Calculated properties

## diamond cubic silicon, boron substitutional complexed with a manganese interstitial, charge +1, spin 5/2, about C3v symmetry, nucleus: Si with 4 Si at 2.35 to 2.36 Å, 4.64 Å from the atom with the most spin, mean of 3 alike
PBEsol on HSE06 geometries results
remark: the isotropic part lacks core polarization
²⁹Si isotropic hyperfine coupling constant: -2.38 MHz
anisotropic ²⁹Si hyperfine constant b (A∥ = a + 2b): -0.34 MHz